Computed values

compound; symmetry; system; theory; result
Mg3ZnS3Se; R3m, No. 160; ε_biax = +1.5% in the (11-20) plane; r²SCAN; "strain energy per atom 3.386 meV per atom; average in-plane stress (σxx + σyy)/2 (tensile > 0) 1.588 GPa"
Au5La; P6/mmm, No. 191; -; GGA-PBEsol; volume per atom 20.5 A^3/atom